First-principles data

At the r²SCAN+rVV10 level, tetragonal Cu2WS4 (001)/rock-salt LiF (100) shows a work of separation of 0.23 J/m², a shortest distance across of 2.86 Å and an interface dipole of -0.04 eV.

According to r²SCAN with hybrid band edges, a-B0.6Y0.4O1.29N0.14/Si3Ge (remark: a learned potential made the glass; this method failed its lab check) has an electron barrier of 2.409 eV and a hole barrier of 3.536 eV.

At the DFT-r2SCAN level, the Sc5Si3/Si (111) contact, with Sb segregated at the interface shows an interface energy of 0.66 J/m².

According to r²SCAN with hybrid band edges, a-Ta0.9Ti0.1O2.45/GaN (remark: a learned potential made the glass) has a hole barrier of 1.234 eV.

According to r²SCAN with HSE06 band edges, the PdCu/Si (110) contact (remark: this method failed its lab check) has an electron barrier of 0.59 eV and a hole barrier of 0.53 eV.

According to r²SCAN+rVV10, P4/mmm CoPt(001) on Fm-3m Ir2P(100) has a work of separation of 6.19 J/m², a shortest distance across of 2.55 Å and a contact potential of -0.76 eV.

According to r²SCAN+rVV10 with HSE06 band edges, R-3m CuInO2(11-20) on F-43m SiGe(110) has a valence offset (film less substrate) of -1.71 eV and a conduction offset (film less substrate) of -1.03 eV.

At the r²SCAN+rVV10 with HSE06 band edges level, a film of cubic LaAlO3 (110) on monoclinic InNbO4 (110) shows a valence offset (film less substrate) of -0.27 eV and a conduction offset (film less substrate) of -0.27 eV.

At the r²SCAN with HSE06 band edges level, NbIr on GaN(0001) (remark: this method failed its lab check) shows an electron barrier of 1.07 eV and a hole barrier of 2.09 eV.

At the r²SCAN+rVV10 with HSE06 band edges level, a film of tetragonal PdS (100) on tetragonal InGaSb2 (100) [zincblende (110)] shows a valence offset (film less substrate) of -1.04 eV and a conduction offset (film less substrate) of -0.27 eV.

According to r²SCAN+rVV10 with HSE06 band edges, cubic TaC (100) on cubic GaAs (110) (remark: this method failed a lab check: a barrier's change between two metals on one substrate) has an electron barrier of 0.93 eV and a hole barrier of 0.38 eV.

According to DFT-HSE06, Cl as an interstitial at the interface of TiSi(001) on Si(111) (1.95×10¹⁴ per cm²) (remark: another sort of site lies lower; a lone dopant may differ; an idealized interface; the same calculation in r2SCAN failed its lab check) has an electron barrier of 0.14 eV and a hole barrier of 1.01 eV.

According to r²SCAN+rVV10 with HSE06 band edges, a film of cubic GaP (110) on defect chalcopyrite ZnIn2Se4 (100) has a valence offset (film less substrate) of 0.21 eV and a conduction offset (film less substrate) of 0.61 eV.

At the r²SCAN+rVV10 with HSE06 band edges level, a film of cubic SiGe (110) on scheelite-type SrZnF4 (001) shows a valence offset (film less substrate) of 5.89 eV and a conduction offset (film less substrate) of -0.76 eV.

At the r²SCAN with HSE06 band edges level, Cd3Mg on amorphous ZrO2 (remark: a learned potential made the glass; doubtful) shows a hole barrier of 4.268 eV.

According to r²SCAN+rVV10, orthorhombic ZnSb (100)/tetragonal BaSrTi2O6 (110) [perovskite (100)] has a work of separation of 0.37 J/m², a shortest distance across of 3.00 Å and an interface dipole of -0.48 eV.